We ran HSE12s on a MgSc₂Ni(110) slab (P4/mmm, #123) (d_slab = 4.5 Å) and found that its DOS near EF (about ±0.2 eV) is 0.849 states/eV per atom. When the (100) surface of Ti3Ru4Al (I4/mmm) (8.6 Å film) is calculated with DFT-PBEsol, the DOS near EF (about ±0.2 eV) is 0.682 states/eV per atom. We ran DFT-HSE06 on the (110) surface of Mg2PdBi (P4/mmm) (4.6 Å film) and found that its DOS near EF (about ±0.2 eV) is 0.385 states/eV per atom. We ran DFT (LDA) on an AuGa(110) slab (Pnma, #62) (d_slab = 7.8 Å) (remark: doubtful) and found that its DOS near EF (about ±0.2 eV) is 0.290 states/eV per atom. When a TaRh₂(001) slab (Cmcm, #63) (d_slab = 5.8 Å) is calculated with DFT-PBEsol, the DOS near EF (about ±0.2 eV) is 0.903 states/eV per atom. When a (001) film of Ta4Au (about 11 Å thick ({110} on the underlying cubic axes), with Nb for the outermost Ta) is calculated with DFT-r2SCAN, the DOS near EF (about ±0.2 eV) is 0.770 states/eV per atom. We ran rev-vdW-DF2 on the (110) surface of Ir2Ni (Immm) (13.0 Å film) and found that its DOS near EF (about ±0.2 eV) is 1.225 states/eV per atom. We ran HSEsol on a Cu₁₁Al(10-10) slab (P-62m, #189) (d_slab = 11.4 Å) (remark: doubtful) and found that its DOS near EF (about ±0.2 eV) is 0.262 states/eV per atom.